With DFT-r2SCAN, we obtain for ordered Ga$_{0.6}$Al$_{0.4}$P(11$\bar{2}$0) in R3m, No. 160 (3.9 Å film) a theoretical band gap of 2.27 eV. Calculations on ordered Al$_{0.2}$Sc$_{0.8}$N in I4/m, No. 87 with DFT-HSE06 yield a theoretical band gap of 1.29 eV. Calculations on a sheet of Cu2WS2Se2 in Cmm2 (1 layer) with DFT-HSE06 yield a theoretical band gap of 2.25 eV. With DFT (LDA), we obtain for a thin film exposing the (001) face of hafnium monocarbide (HfC) (about 14 Å thick) a theoretical band gap of 0.00 eV. With DFT-PBE, we obtain for a thin film exposing the (010) face of Ba$_2$AlSb (about 10 Å thick (on the ordered crystal's own axes), with As for the outermost Sb) a theoretical band gap of 0.00 eV. With DFT-r2SCAN, we obtain for WSeTe in P6$_3$mc, No. 186 a theoretical band gap of 0.92 eV. With LAK, we obtain for Ga$_2$AlAs$_3$(100) in I$\bar{4}$m2, No. 119 (10.2 Å film) a theoretical band gap of 1.36 eV. Calculations on ferroelectric lithium metatantalate(11$\bar{2}$0) (7.7 Å film) with DFT-PBEsol yield a theoretical band gap of 3.10 eV. Measurements on bulk LiTaO3 (R3c) find a band gap of 4.8 eV. With DFT-PBE, we obtain for the (100) surface of AgCuAu2Sn2 in Immm (4.0 Å film) a theoretical band gap of 0.00 eV. With DFT-PBEsol, we obtain for InAl2P3 in P3m1 a theoretical band gap of 1.17 eV. Calculations on the (010) surface of aluminium niobate (AlNbO$_4$) in Pbcn, No. 60 (16.9 Å film) with HSE06@PBE yield a theoretical band gap of 4.66 eV. With DFT (LDA), we obtain for ordered YSc$_{0.5}$AlIn$_{0.5}$N$_3$ in C2/m, No. 12 a theoretical band gap of 0.99 eV. With DFT-PBEsol, we obtain for AlW$_2$(001) in Fmmm, No. 69 (13.1 Å film) a theoretical band gap of 0.00 eV. With HSE06@PBE, we obtain for alpha-cristobalite silicon dioxide(001) in P4$_1$2$_1$2, No. 92 (5.3 Å film) a theoretical band gap of 5.24 eV. Measurements on bulk SiO2 (phase not stated) find a band gap of 9.0 eV (300 K). With DFT-PBE, we obtain for a (010) film of Ca2PdCd (about 8 Å thick (on the ordered crystal's own axes), with Ba for the outermost Ca) a theoretical band gap of 0.00 eV. Calculations on In3AlGa2Se6 in Cm with DFT (LDA) yield a theoretical band gap of 0.82 eV.